Computed values

1. BeGeAs2 (R3m), Si_Ge, 1-in-7 replacement: PBEsol a-axis lattice constant 3.815 Å, lattice parameter c 18.59 Å, mean dopant-site bond length (CN = 4) 2.383 Å, ΔV/V (per-atom volumes) -0.636 %
2. alpha-WSi2, Cr_W, 1-in-9 replacement: PBEsol a-axis lattice constant 3.191 Å, lattice parameter c 7.787 Å, mean dopant-site bond length (CN = 10) 2.567 Å, ΔV/V (per-atom volumes) -1.214 %
3. Ga2NAs (P-4m2): PBEsol a-axis lattice constant 3.589 Å, lattice parameter c 5.093 Å, volumetric mass density 5.780 g/cm^3, mean NN distance 2.133 Å, average distance from Ga to its 2 nearest neighbors 2.054 Å
4. LaYO3 (C2/m): LDA a-axis lattice constant 13.23 Å, b-axis length 3.729 Å, lattice parameter c 6.555 Å, volumetric mass density 6.491 g/cm^3, mean NN distance 2.260 Å, conventional unit-cell parameter β 119.3 degrees
5. ordered PtSe1.75Te0.25, Sb_Se (site 6 of 7) in a sheet, 14.3% Sb-doped: PBEsol a-axis lattice constant 3.766 Å, b-axis length 6.599 Å, separation of the outermost nuclei along the surface normal 7.806 Å, mean dopant-site bond length (CN = 3) 2.660 Å, change in the in-plane area per atom 1.277 %
6. fcc Ir (Fm-3m), Zn substituting for Ir, 1 in 27: PBE a-axis lattice constant 3.871 Å, mean dopant-site bond length (CN = 12) 2.739 Å, ΔV/V (per-atom volumes) -0.075 %
7. CuAl2O4 (copper aluminum oxide) (I4_1/amd): PBEsol a-axis lattice constant 5.717 Å, lattice parameter c 8.088 Å
8. MgS (magnesium sulfide) (P6_3mc), Ag_Mg (site 1 of 2), 1-in-16 replacement: r2SCAN a-axis lattice constant 4.008 Å, lattice parameter c 13.08 Å, mean dopant-site bond length (CN = 4) 2.525 Å, ΔV/V (per-atom volumes) 0.300 %